r2SCAN run on hexagonal lanthanum oxide, Si–H complex (Si_{La}–H_{i}), charge -2, C1 symmetry, local vibrational mode: the 4th highest of 5, mainly a stretch of O-Si (remark: the structure may be metastable in r2SCAN) finished: normalized kinetic energy distribution (KED) weight in the mode for a neighboring O atom 1.71 Å away from the defect's Si = 0.54, fraction of the mode's kinetic energy localized on the defect's Si atom = 0.30, fraction of the mode's kinetic energy localized on the defect's H atom = 0.04, normalized kinetic energy distribution (KED) weight in the mode for a neighboring O atom 1.72 Å away from the defect's Si = 0.02, normalized kinetic energy distribution (KED) weight in the mode for a neighboring O atom 1.81 Å away from the defect's Si = 0.02, inclination to the c axis of the motion of the silicon atom in the defect = 44 °
PW6B95-D3(BJ)//ωB97X-D3(BJ) run on gas-phase oxidative addition Rh(MeC(NMe)2)(CO)2 + SiH2Cl2 → Rh(MeC(NMe)2)(SiH2Cl)Cl(CO)2, Me-amd: N,N'-dimethylacetamidinate (remark: the same calculation in ωB97M-V missed its lab check on activation energies; a lower saddle may exist) finished: ΔH‡(298 K) relative to separated reactants on the singlet surface = 73.1 kJ/mol
r2SCAN run on cubic Y2O3 (Ia-3), Hf on Y's site, charge -1, on the Y site with 6 O at 2.25 to 2.33 Å, atom: Hf with 6 O at 2.08 to 2.76 Å, part of the defect finished: ground-state partial charge on hafnium from Bader analysis = 1.78 e
rev-vdW-DF2 run on Si2H6(ads) → SiH3SiH2(ads) + H(ads) on Ru(0001) at a F precoverage of 11.8 nm⁻², surface cell area 1.02 nm² (remark: not checked against measurements; it may split as it lands; an adsorbed state may be short-lived) finished: energy change of the surface reaction, each species adsorbed on its own = -0.03 eV
HSE06 run on zincblende gallium arsenide, Te–vacancy complex (TeAs–VGa), charge -1, spin 1/2, about Cs symmetry, nucleus: Ga with 4 As at 2.44 to 2.49 Å, 5.95 Å from the atom with the most spin, mean of 2 alike (remark: sensitive to the k-mesh; the isotropic part lacks core polarization) finished: smallest-magnitude principal value of the ⁶⁹Ga hyperfine tensor = 24.3 MHz, middle principal value of A(⁶⁹Ga) by magnitude = 24.9 MHz, ⁶⁹Ga principal hyperfine coupling constant (largest in magnitude) = 42.3 MHz
PBEsol run on non-crystalline Ti60Al15O25, melt-quench model (remark: a learned potential made the glass) finished: density = 4.43 g/cc
DD-PBE0 on HSE06 geometries run on monoclinic hafnium oxide, C–Si complex (CO–SiHf), charge -1, spin 1/2, on the O site with 4 Hf at a mean 2.20 Å, about C1 symmetry, nucleus: Hf with 6 O at 2.02 to 2.31 Å and 1 C at 2.33 Å, 2.33 Å from the atom with the most spin (remark: this charge is never the stable one; the isotropic part lacks core polarization) finished: isotropic hyperfine coupling constant of ¹⁷⁷Hf = 7.19 MHz, axial part (A∥ − A_iso)/2 of the ¹⁷⁷Hf hyperfine tensor = 2.68 MHz
HSE06 on r2SCAN geometries run on cubic BN (F-43m) with Si on 3.12% of the N sites (2.7×10²¹ cm⁻³), periodic array of neutral dopants, at the undoped r2SCAN lattice, site symmetry 3m, no spin-orbit coupling (remark: not checked against measurements; another form is close in energy, and other methods may prefer it) finished: calculated mean energy of the second-lowest minority-spin Si p level in the gap (above the valence band edge) = 3.64 eV, calculated bottom of the second-lowest minority-spin Si p level in the gap (above the valence band edge) = 3.49 eV, calculated top of the second-lowest minority-spin Si p level in the gap (above the valence band edge) = 3.91 eV, filling of the second-lowest minority-spin Si p level in the gap = 0.0 %, share on Si of the second-lowest minority-spin Si p level in the gap = 28 %